Calculated properties

Crystal & Space group & Method & Remark & Energy of mixing from Ga4AlN5 and Ga4AlAs5 in the I-4 structure [meV/atom] \\
\hline
AlGa$_4$As$_3$N$_2$ & C2, no. 5 & r²SCAN+D4 & doubtful: it includes the strain energy of another functional's geometry & 178.0 \\